DFT results

r²SCAN run on ScCdNi4 (F-43m, no. 216), +2% uniaxial strain along [001] (remark: without LO-TO splitting) finished: top optical phonon = 338 cm⁻¹
GGA-PBEsol run on Li2PbGeS4 (I-42m, no. 121) (remark: without LO-TO splitting) finished: top optical phonon = 392 cm⁻¹